According to rev-vdW-DF2//r2SCAN+rVV10, the ligand transfer F* + Ga(CH3)3 → CH3* + GaF(CH3)2, which hands CH3 to a top Zr atom (originally bonded to 5 F and 3 O) on fluorinated monoclinic ZrO2(-111), with 18.0 F per nm² (1.33 nm² cell) (remark: not checked against measurements; the starting site has a lower form; the surface is metastable, as it has a lower form) has a ΔE<sub>min</sub> of the bound states found relative to the separated reactants of -0.75 eV and a ΔE (most strongly bound state found → separated products) of 1.69 eV.
At the HSE06-D3(BJ)//r2SCAN+rVV10 level, the ligand transfer F* + Hhfac → hfac* + HF, which hands hfac to the added Ga atom (originally bonded to 6 F) on GaF<sub>3</sub>(01-12) with one added GaF<sub>3</sub> unit (A = 2.01 nm² per surface cell) (remark: not checked against measurements) shows a ΔE<sub>min</sub> of the bound states found relative to the separated reactants of -1.55 eV.
According to HSE06-D3(BJ)//r2SCAN+rVV10, the ligand transfer F* + SiCl(CH3)3 → Cl* + SiF(CH3)3, which hands Cl to a top Zn atom (originally bonded to 5 F) on ZnF2(110) (1.65 nm² cell) (remark: not checked against measurements) has a ΔE<sub>min</sub> of the bound states found relative to the separated reactants of -1.79 eV and a ΔE (most strongly bound state found → separated products) of 1.11 eV.
According to RPBE//r2SCAN+rVV10, the ligand transfer F* + AlH(CH3)2 → H* + AlF(CH3)2, which hands H to a top Ga atom (originally bonded to 3 F and 2 O) on fluorinated β-phase Ga<sub>2</sub>O<sub>3</sub>(010) with 11.6 F per square nanometre (A = 1.37 nm² per surface cell) (remark: not checked against measurements; the surface is metastable, as it has a lower form) has a ΔE<sub>min</sub> of the bound states found relative to the separated reactants of -2.67 eV and a ΔE (most strongly bound state found → separated products) of 1.05 eV.